{"compound": "Co1 Ni2 Ru2", "space_group": "C2/m", "method": "PBEsol+SOC", "density of states within about 0.4 eV of the Fermi level [states/eV per atom]": 1.338, "largest spin moment on one atom [μB]": 1.714, "largest orbital moment on one atom, in size [μB]": 0.084, "energy of mixing from Ru2Co3 and Ru2Ni3 in the R-3m structure [meV/atom]": 6.308}
{"compound": "Mg1 Ni3 Sc4", "space_group": "Im3̄m", "method": "TPSS", "density of states within about 0.4 eV of the Fermi level [states/eV per atom]": 0.706}
{"compound": "MoSi2C3", "space_group": "P63mc", "method": "HSE06", "density of states within about 0.4 eV of the Fermi level [states/eV per atom]": 0.196, "shear modulus (Hill average) [GPa]": 143.1, "Young's modulus (Hill average) [GPa]": 356.9, "elastic constant C11 [GPa]": 451.9, "elastic constant C12 [GPa]": 151.6, "elastic constant C13 [GPa]": 96.46}
{"compound": "Cu1 Li3 Ni8", "space_group": "P3̄m1", "method": "PBEsol", "density of states within about 0.4 eV of the Fermi level [states/eV per atom]": 1.215, "spin polarisation near the Fermi level [%]": -41.56, "shear modulus (Hill average) [GPa]": 64.30, "Young's modulus (Hill average) [GPa]": 167.2, "elastic constant C11 [GPa]": 283.5, "elastic constant C12 [GPa]": 103.0}
{"compound": "N1 Sr1", "space_group": "C2/m", "method": "HSE06", "density of states within about 0.4 eV of the Fermi level [states/eV per atom]": 0.348}
{"compound": "Ge2 La1 Mn1 Ni1", "space_group": "F222", "method": "LDA", "density of states within about 0.4 eV of the Fermi level [states/eV per atom]": 0.857, "spin polarisation near the Fermi level [%]": -1.97, "largest spin moment on one atom [μB]": 2.702}
{"compound": "Hf4 Se1 Te3", "space_group": "I4mm", "method": "rVV10", "density of states within about 0.4 eV of the Fermi level [states/eV per atom]": 0.686, "shear modulus (Hill average) [GPa]": 30.63, "Young's modulus (Hill average) [GPa]": 75.89, "highest zone-centre vibration of the computed cell [cm⁻¹]": 167.9, "energy of mixing from HfTe and HfSe in the P4/nmm structure [meV/atom]": 10.21, "Poisson's ratio (Hill average)": 0.239}
{"compound": "Au2 K1 Te2 Tl1", "space_group": "C2/m", "method": "LAK", "density of states within about 0.4 eV of the Fermi level [states/eV per atom]": 0.053}
{"compound": "Ba3 O9 Pb1 Sn2", "space_group": "P3̄m1", "method": "LDA", "density of states within about 0.4 eV of the Fermi level [states/eV per atom]": 0.288}
{"compound": "Ag4 Au3 Cu1 P4", "space_group": "I4̄2m", "method": "MS-B86bl", "density of states within about 0.4 eV of the Fermi level [states/eV per atom]": 0.361}
{"compound": "Cu2 Mo1", "space_group": "Cmcm", "system": "at the lattice parameters of TiCu₂", "method": "HSE06", "density of states within about 0.4 eV of the Fermi level [states/eV per atom]": 0.595}
{"compound": "Ag10SiGe", "space_group": "Imm2", "method": "WC", "density of states within about 0.4 eV of the Fermi level [states/eV per atom]": 0.325}
{"compound": "Hf1 Mo1 N3 Nb1", "space_group": "P312", "method": "LDA", "density of states within about 0.4 eV of the Fermi level [states/eV per atom]": 0.249}
{"compound": "nine-layer rhombohedral BaRuO₃", "system": "-1.6% strain applied along the [0001] axis", "method": "r²SCAN+SOC", "density of states within about 0.4 eV of the Fermi level [states/eV per atom]": 0.590, "energy relative to the unstrained cell [meV/atom]": 2.456, "uniaxial stress, positive in tension [GPa]": -3.624}
{"compound": "ZrNb5N6", "space_group": "R32", "method": "HSE06", "density of states within about 0.4 eV of the Fermi level [states/eV per atom]": 0.278}
{"compound": "Fe1 Rh4 Ru1 Ti6", "space_group": "I4/mmm", "method": "HSE06", "density of states within about 0.4 eV of the Fermi level [states/eV per atom]": 0.435}
{"compound": "Ta2ZrTiSi2", "space_group": "C2/m", "method": "r²SCAN+rVV10", "density of states within about 0.4 eV of the Fermi level [states/eV per atom]": 0.580, "energy of mixing from TaTiSi and TaZrSi in the I4/mmm structure [meV/atom]": 3.742}
{"compound": "Al3 Hf8 Pb1", "space_group": "P422", "method": "HSE06", "density of states within about 0.4 eV of the Fermi level [states/eV per atom]": 0.629, "highest zone-centre vibration of the computed cell [cm⁻¹]": 386.7, "energy of mixing from Hf2Pb and Hf2Al in the I4/mcm structure [meV/atom]": -27.41}
{"compound": "NbPt5", "space_group": "P2/m", "method": "r2SCAN", "density of states within about 0.4 eV of the Fermi level [states/eV per atom]": 0.745}
{"compound": "Cd2 Se3 Zn1", "space_group": "I2₁2₁2₁", "method": "optPBE-vdW", "density of states within about 0.4 eV of the Fermi level [states/eV per atom]": 0.097, "energy of mixing from ZnSe and CdSe in the P6222 structure [meV/atom]": 9.719}
{"compound": "Bi1 Nb1 Ta4", "space_group": "Amm2", "method": "HSE06", "density of states within about 0.4 eV of the Fermi level [states/eV per atom]": 0.505, "highest zone-centre vibration of the computed cell [cm⁻¹]": 223.9, "energy of mixing from Nb5Bi and Ta5Bi in the Cmmm structure [meV/atom]": 3.352}
{"compound": "Nb1 S8 Sn1 Ta1 Ti1", "space_group": "P1̄", "method": "r²SCAN+D3(BJ)", "density of states within about 0.4 eV of the Fermi level [states/eV per atom]": 0.417, "highest zone-centre vibration of the computed cell [cm⁻¹]": 354.8}
{"compound": "Ge2 Hf3 Ti1", "space_group": "Fmm2", "method": "HSE06", "density of states within about 0.4 eV of the Fermi level [states/eV per atom]": 0.348, "highest zone-centre vibration of the computed cell [cm⁻¹]": 272.5, "energy of mixing from Hf2Ge and Ti2Ge in the I4/mcm structure [meV/atom]": 27.76}
{"compound": "Ca3Zn2Ga", "space_group": "P4/mmm", "method": "PBEsol", "density of states within about 0.4 eV of the Fermi level [states/eV per atom]": 0.585}